Simulation summary

A substitutional cobalt impurity at the titanium site in rutile TiO2 (P42/mnm) (net spin 1 μB at charge 0 and 2 μB at charge -1, in a metastable form at charge -1) was studied in HISS + one-dimensional multiphonon theory with HSE06 coupling (remark: the same atoms are lower as another defect; a lower electronic state was found; depends on the cell's size; the host also self-traps holes; other routes probably dominate; depends on where the coupling is taken; such values missed their lab check badly, and real capture can be far faster), where its hole capture cross section by direct multiphonon emission at 300 K for the defect in charge state -1 equals 3e-19 cm².
Antisite zinc on the gallium sublattice neighboring a substitutional nitrogen impurity at the oxygen site in InGaZnO4 (P2/m) (with its cations ordered, on the O site with 2 Ga + 2 Zn neighbours at a mean 1.99 Å, net spin 2 μB at charge +2 and 1 μB at charge +1, in a metastable form at charge +2) was studied in r²SCAN + one-dimensional multiphonon theory with HSE06 coupling (remark: one charge is never the lowest (negative U); other routes probably dominate; such values missed their lab check badly, and real capture can be far faster), where its hole capture cross section by direct multiphonon emission at 300 K for the defect in charge state +1 equals 3.5e-22 cm².
Within r²SCAN + one-dimensional multiphonon theory with HSE06 coupling, a substitutional selenium impurity at the oxygen site in monoclinic ZrO2 (P21/c) (on the O site with 3 Zr neighbours at a mean 2.09 Å, net spin 1 μB at charge +1 and 0 μB at charge 0) (remark: it has rearranged away from the named sites; one charge is never the lowest (negative U); the host also self-traps holes; such values missed their lab check badly, and real capture can be far faster) is found to have a hole capture cross section by direct multiphonon emission at 300 K for the defect in charge state 0 of 3.4e-17 cm².
Within DD-r²SCAN + one-dimensional multiphonon theory with HSE06 coupling, a fluorine interstitial neighboring a substitutional phosphorus impurity at the nitrogen site in wurtzite GaN (net spin 0 μB at charge +3 and 1 μB at charge +2, in a metastable form at charge +2) (remark: it has rearranged away from the named sites; one charge is never the lowest (negative U); from an extrapolated curve; near or past the s-wave limit, so it only shows fast capture; such values missed their lab check badly, and real capture can be far faster) is found to have a direct non-radiative multiphonon capture cross-section for electrons at 300 K, defect initially in charge state +3 of 6.4e-12 cm².